First-principles data

| compound | space group | system | method | remark | substitution energy E_sub [eV] |
|---|---|---|---|---|---|
| Hf2MnIr | Fm-3m | Cu_{Ir}, 1 in 8 | HSE06 | doubtful: it includes the strain energy of another functional's geometry | 2.87 |
| In3GaP2As2 | R3m | Sb substituting for As (site 3 of 4), 1 in 12 | LDA | doubtful: it includes the strain energy of another functional's geometry | 0.59 |
| NbSnS3Se | P3m1 | Sb_{Sn} (next to 6 S), 1 in 6 | optB88-vdW | doubtful: it includes the strain energy of another functional's geometry | 1.02 |
| C11b Ti2Pd | - | Zr_{Ti}, 1 in 18 | SOGGA | doubtful: it includes the strain energy of another functional's geometry | 0.21 |
| Ni3Ti-type TiPt3 | - | Mg_{Ti} (site 2 of 2), 1 in 12 | PBEsol | - | 0.40 |
| Y3ZrAs4 | Cmmm | Sb_{As} (next to 4 Y and 2 Zr), 1 in 16 | r2SCAN+SOC | doubtful: it includes the strain energy of another functional's geometry | 1.16 |
| Y5Te | P4/mmm | P_{Te}, 1 in 4 | r2SCAN+D3(BJ)-ATM | - | 0.35 |
| HfCrSi | Pnma | Ta substituting for Hf, 1 in 8 | r2SCAN | - | 0.48 |